Calculated properties

r2SCAN on HSE06 geometries predicts that the Mg_Zr–C_O center in monoclinic zirconium oxide (charge 0, spin 1, on the O site with 3 Zr at a mean 2.09 Å, about C1 symmetry, nucleus: Zr with 6 O at 2.11 to 2.20 Å and 1 C at 2.36 Å, 2.36 Å from the atom with the most spin) has a ⁹¹Zr nuclear quadrupole coupling constant (NQCC) of -43.0 MHz and an atomic spin population (Voronoi partitioning) of 0.095 electrons.
r2SCAN on HSE06 geometries gives W on Hf's site next to interstitial H in HfZrO4 (space group Pc) (polar orthorhombic phase, Hf and Zr in alternate (001) planes, charge -2, spin 1/2, about C1 symmetry, nucleus: Zr with 7 O at 2.03 to 2.35 Å, 3.76 Å from the atom with the most spin) (remark: not checked against measurements) a ⁹¹Zr nuclear quadrupole coupling constant (NQCC) of 25.8 MHz.